Calculated properties

formula; case; theory; remark; log10 of the reaction probability per collision from the gas (300 °C, if the layer doesn't block it)
surface reaction Al(CH3)2Cl(a) → Al(CH3)2(a) + Cl(a) on the Al termination of θ-CuAl2(001) in the presence of preadsorbed N (10.9 atoms per nm²); surface cell area 1.46 nm²; harmonic transition-state theory on optB88-vdW//rev-vdW-DF2; "the same calculation in rev-vdW-DF2 missed its lab check on clean surfaces' barriers; the surface itself rearranges; may include a further rebuilding of the surface; any barrier to entering the layer is left out"; 0.0